Computed values

[r²SCAN+rVV10] MoO2Cl2 adsorbate on MgO(111) hydroxylated to 13.1 bridging OH per nm², adsorbed as the whole molecule, 1.09 per square nanometre (remark: a bond of the surface opens): shortest bond from adsorbate Mo to surface O = 2.09 Å, shortest hydrogen bond (O-H···O, from the surface's H to the acceptor) = 1.91 Å, largest change in Mo-Cl bond length on adsorption = 0.168 Å, largest change in Mo-O bond length on adsorption = 0.022 Å